DFT results

crystal  case  theory  remark  result
bare (110) face of tungsten  reaction HfCp(OMe)3 → Hf(C5H5)(OMe)2* + OMe* (HfCp(OMe)3 = (cyclopentadienyl)trimethoxohafnium) at a full inhibitor layer of butanethiol (bound by BuSH → C4H9S* + ½ H2; 6.1 per nm²), 1.48 nm² supercell, gas pressure 10 Pa  transition-state theory on r2SCAN+rVV10  not checked against measurements; from a constrained structure, not a true saddle; the inhibitors move aside, over an unknown barrier; with estimated vibrations  log10 of the frequency factor for reaction of the adsorbed molecule in s⁻¹ at 250 °C 8.2; log10 k$_{fwd}$ (k$_{fwd}$ in s⁻¹, adsorbed reactant) at 250 °C -66.2
bare (111) face of copper  reaction Ru(tmm)(CO)3 → Ru(tmm)(CO)2* + CO* (Ru(tmm)(CO)3 = tricarbonyl(trimethylenemethane)ruthenium) at a full inhibitor layer of methanesulfonic acid (bound by MeSO3H → CH3SO3* + ½ H2; 5.4 per nm²), less one molecule per cell,, 1.48 nm² supercell, gas pressure 10 Pa  transition-state theory on r2SCAN+rVV10  not checked against measurements; from a constrained structure, not a true saddle; the inhibitors move aside, over an unknown barrier; the reference layer relaxed to a lower form; with estimated vibrations  log10 of the frequency factor for reaction of the adsorbed molecule in s⁻¹ at 250 °C 12.6; log10 k$_{fwd}$ (k$_{fwd}$ in s⁻¹, adsorbed reactant) at 250 °C -5.6
bare (0001) face of ruthenium  reaction Ru(tmm)(CO)3 → C7H5O3Ru* + H* (by C-H scission; Ru(tmm)(CO)3 = tricarbonyl(trimethylenemethane)ruthenium) at a full inhibitor layer of butylamine (bound by BuNH2 → C4H10N* + ½ H2; 2.5 per nm²), 1.57 nm² supercell, gas pressure 10 Pa  transition-state theory on r2SCAN+rVV10  not checked against measurements; the inhibitors move aside, over an unknown barrier; with estimated vibrations  log10 of the frequency factor for reaction of the adsorbed molecule in s⁻¹ at 250 °C 12.5
a-SiO$_{2}$ with an OH site density of 4.1 sites/nm²  reaction O-[C3H9Si]* + AlH3(NMe3) → O-AlH2(NMe3)* + [C3H9Si]H (AlH3(NMe3) = trihydrido(trimethylamine)aluminium) at a full inhibitor layer of (dimethylamino)trimethylsilane (bound by SiMe3(NMe2) + H* → SiC3H9* + C2H7N; 2.8 per nm²), 1.45 nm² supercell, gas pressure 10 Pa  transition-state theory on r2SCAN+rVV10  not checked against measurements; one patch of a glass that a learned potential made; the slab has a lower form; with estimated vibrations  log10 of the frequency factor for reaction of the adsorbed molecule in s⁻¹ at 250 °C 11.3; log10 k$_{fwd}$ (k$_{fwd}$ in s⁻¹, adsorbed reactant) at 250 °C 2.0
a-HfO$_{2}$ with an OH site density of 6.7 sites/nm²  reaction CoCp2 → Co(C5H5)* + C5H5* (CoCp2 = bis(cyclopentadienyl)cobalt), 1.19 nm² supercell, gas pressure 10 Pa  transition-state theory on r2SCAN+rVV10  this method missed its lab check on sticking probabilities; a lower path may exist; a spin crossing wasn't calculated; a structure isn't fully relaxed; its electronic state is in doubt; one patch of a glass that a learned potential made; the path was followed in a higher electronic state; the saddle covers only part of the step; with estimated vibrations  log10 of the frequency factor for reaction of the adsorbed molecule in s⁻¹ at 250 °C 12.6; log10 k$_{fwd}$ (k$_{fwd}$ in s⁻¹, adsorbed reactant) at 250 °C -3.3
bare (110) face of molybdenum  reaction MoO2Cl2 → MoOCl2* + O* at a full inhibitor layer of CF3C2H4SH (bound by CF3C2H4SH → C3H4SF3* + ½ H2; 5.9 per nm²), 1.54 nm² supercell, gas pressure 10 Pa  transition-state theory on r2SCAN+rVV10  not checked against measurements; from a constrained structure, not a true saddle; the top may be a constrained point on the way into the layer; with estimated vibrations  log10 of the frequency factor for reaction of the adsorbed molecule in s⁻¹ at 400 °C 11.8; log10 k$_{fwd}$ (k$_{fwd}$ in s⁻¹, adsorbed reactant) at 400 °C -17.2